DFT results

am-InGaZnO₄, H atom (of a hydroxyl; nearest O at 0.987 and 1.95 Å; its O has Zn at 2.03 Å (which has 3 O), In at 2.26 Å (5 O), In at 2.27 Å (6 O)) at an O vacancy holding two H (charge +2; as one H on metal and a hydroxyl; the missing O was bonded to 3 In and 1 Zn; nearest metals In at 1.8 Å, Zn at 2.0 Å, In at 2.4 Å, In at 2.6 Å and Ga at 3.5 Å)
functional: r2SCAN
remark: such values missed their lab check, which had only other elements; a learned potential made the glass; includes a lasting rearrangement of the glass
quadrupole coupling C_Q of ²H: 0.236 MHz
field-gradient asymmetry η: 0.01